DFT-r2SCAN run on LaRuGe in P4/nmm, (100) facet, t_film = 12.9 Å finished: density of states N(E) averaged over approximately EF ± 0.2 eV = 0.678 states/eV per atom
vdW-DF2 run on chromium tetraphosphide (CrP4) in C2/c, (001) facet, t_film = 10.6 Å finished: density of states N(E) averaged over approximately EF ± 0.2 eV = 0.346 states/eV per atom, spin polarization ratio near the Fermi energy = 11.22 %, largest local magnetic moment (spin contribution) = 1.307 μB
HSE12 run on VRu3Ge2 in P4/mmm, (101) surface, 8.5 Å film finished: density of states N(E) averaged over approximately EF ± 0.2 eV = 0.288 states/eV per atom, spin polarization ratio near the Fermi energy = -4.58 %, largest local magnetic moment (spin contribution) = 1.119 μB
DFT-r2SCAN run on Zr3Ag5 in P4/mmm, (110) facet, t_film = 9.4 Å finished: density of states N(E) averaged over approximately EF ± 0.2 eV = 0.597 states/eV per atom
BLYP run on Nb2Co2In in P4/mbm, (101) facet, t_film = 5.6 Å finished: density of states N(E) averaged over approximately EF ± 0.2 eV = 0.901 states/eV per atom
DFT-HSE06 run on HfCoPt2 in I4/mmm, (100) surface, 3.9 Å film finished: density of states N(E) averaged over approximately EF ± 0.2 eV = 0.369 states/eV per atom, spin polarization ratio near the Fermi energy = 11.67 %, largest local magnetic moment (spin contribution) = 2.310 μB
DFT-r2SCAN run on YbPdBi in F-43m, (110) facet, t_film = 7.0 Å (remark: doubtful) finished: density of states N(E) averaged over approximately EF ± 0.2 eV = 4.846 states/eV per atom
HSEsol run on Ti3Ru2Cu in P4/mmm finished: density of states N(E) averaged over approximately EF ± 0.2 eV = 0.525 states/eV per atom
AM05 run on WNi2, (110)-oriented film, ~11 Å slab cut parallel to {111} of the cubic parent structure, with Pd occupying the outermost Ni sites finished: density of states N(E) averaged over approximately EF ± 0.2 eV = 0.715 states/eV per atom
SCAN+rVV10 run on NbRuNiAl in I-4m2 finished: density of states N(E) averaged over approximately EF ± 0.2 eV = 0.577 states/eV per atom, average band velocity magnitude at EF = 2.518 10⁵ m/s
DFT-HSE06 run on LaZnSi in P-6m2, (11-20) facet, t_film = 10.4 Å finished: density of states N(E) averaged over approximately EF ± 0.2 eV = 0.535 states/eV per atom
DFT-r2SCAN run on Pd5AuAl6 in P2/m, (001) surface, 13.0 Å film finished: density of states N(E) averaged over approximately EF ± 0.2 eV = 0.303 states/eV per atom
rev-vdW-DF2 run on HfTi2C2N in P3m1 finished: density of states N(E) averaged over approximately EF ± 0.2 eV = 0.220 states/eV per atom
DFT (LDA) run on NiCu in C2/m, (001) facet, t_film = 7.7 Å finished: density of states N(E) averaged over approximately EF ± 0.2 eV = 1.256 states/eV per atom, spin polarization ratio near the Fermi energy = -32.12 %, largest local magnetic moment (spin contribution) = 0.229 μB
r²SCAN+SOC run on AuCu3-type YPd3, (111) facet, t_film = 4.7 Å finished: density of states N(E) averaged over approximately EF ± 0.2 eV = 0.452 states/eV per atom
DFT-r2SCAN run on AgCu8 in R-3, (10-11) facet, t_film = 7.6 Å finished: density of states N(E) averaged over approximately EF ± 0.2 eV = 0.326 states/eV per atom